First-principles data

At the r2SCAN+rVV10 level, Au2Sn3S4 in R-3m shows a formation energy of -0.12 eV/atom.
According to r²SCAN, VCrGe2 in P2_1 has a formation energy of -0.11 eV/atom.
According to PBEsol, ZrTi5Sb2 in P-4m2 has a formation energy of -0.42 eV/atom.
At the r2SCAN+rVV10 level, MgSO3·5H2O in P1 shows a formation energy of -1.32 eV/atom.
At the r²SCAN level, BaPt5In2 in Cmc21 shows a formation energy of -0.61 eV/atom.
At the r2SCAN+rVV10 level, MnGaAlS4 in P3m1 shows a formation energy of -1.05 eV/atom.
According to r²SCAN, Tl2Se2O7 in P1 has a formation energy of -0.77 eV/atom.
At the r²SCAN level, MnRu4AlB2 in P-6m2 shows a formation energy of -0.23 eV/atom.
At the r²SCAN level, NbCr2C2 in Cmcm shows a formation energy of -0.07 eV/atom.
At the r²SCAN level, GaSiO2 in P1 shows a formation energy of -2.21 eV/atom.
According to r2SCAN+rVV10, ScAs3Se6 in Pm has a formation energy of -0.58 eV/atom.
According to r2SCAN+rVV10, NbNi3P3 in Cm (no spin) has a formation energy of -0.55 eV/atom.
According to r2SCAN+rVV10, W2Te3 in C2/m has a formation energy of 0.05 eV/atom.
At the r2SCAN+rVV10 level, CoIn2Te4 in P3m1 shows a formation energy of -0.22 eV/atom.
According to r²SCAN, Mn5AgGe4 in P-3 has a formation energy of -0.10 eV/atom.
At the r²SCAN level, LuFe3CoB in P6/mmm shows a formation energy of -0.20 eV/atom.
At the r²SCAN level, Ti3VMn2C in P4/mmm shows a formation energy of -0.37 eV/atom.
According to r2SCAN+rVV10, Ra2Sr2Ag2PbBi2Te6 in R-3m has a formation energy of -1.10 eV/atom.
According to r²SCAN, Cu4WO5 in P4/nmm has a formation energy of -1.08 eV/atom.
According to r²SCAN, MgSc3GeN5 in Cmc2_1 has a formation energy of -1.53 eV/atom.
According to r2SCAN+rVV10, RuSi2O7 in P2 has a formation energy of -2.13 eV/atom.
According to r²SCAN, Ba3Sc2N4 in C2/c has a formation energy of -1.17 eV/atom.
According to r2SCAN+rVV10, magnesium telluride in Pnnm has a formation energy of -0.99 eV/atom. Measurements on MgTe (wurtzite (B4), P63mc) find a formation enthalpy of -208 kJ/mol (298 K).
At the r²SCAN level, BaTi3Ga5 in Pmm2 shows a formation energy of -0.48 eV/atom.
At the r2SCAN+U level, NiAl2O3(O2) in P2_1/c shows a formation energy of -2.40 eV/atom.
According to r2SCAN+rVV10, Ca2SnI3 in R-3m has a formation energy of -1.52 eV/atom.
According to r2SCAN+U, CuMnO3 in P1 has a formation energy of -1.34 eV/atom.
According to r2SCAN+rVV10, MgZrAs2Se6 in P-31m has a formation energy of -0.67 eV/atom.
According to r²SCAN, FeIn4Si5 in P6_3/mmc has a formation energy of 0.16 eV/atom.
At the r²SCAN level, TiMo4Ga2 in Pmm2 shows a formation energy of -0.28 eV/atom.
According to PBEsol, MgV2S3 in R-3c has a formation energy of -1.05 eV/atom.
At the r²SCAN level, Ta3Ru5 in C2/m (no spin) shows a formation energy of -0.32 eV/atom.